{"compound": "HfPtSb", "space_group": "F-43m", "method": "r²SCAN", "net moment [μB/atom]": 0.00}
{"compound": "MnV2N3", "space_group": "R-3m", "method": "PBE", "largest atomic moment [μB]": 1.62, "magnetisation [T]": 0.39, "size of the spin polarisation at Fermi level [%]": 1, "lead of parallel spins over the best other order [meV per magnetic atom]": 5}
{"compound": "CaCO3", "space_group": "Ama2", "method": "HSE06", "calculated band gap [eV]": 6.66}
{"compound": "Li2HfI6", "space_group": "R3", "method": "r2SCAN+rVV10", "energy of formation [eV/atom]": -1.17}